We ran HISS on a (001)-oriented surface of SrMnZrN3 (strontium manganese zirconium nitride) [P2_1/m, No. 11] (14.6 Å thick film) and found that its largest single-site spin moment (m_max) is 2.567 μB.
When Ge incorporated on the Ga sublattice (next to 1 As and 3 P) in InGa3P3As [Amm2, No. 38] (1 of 12 replaced) is calculated with hybrid DFT (HSE06) (remark: doubtful), the substitutional energy is 1.9 eV.